DFT results

Q: What does HSEsol give for Ba2TiSnO6 (space group P4/mmm) (+2.4% uniaxial strain along [001], other dimensions held)?
A: The computed band gap Eg is 2.83 eV.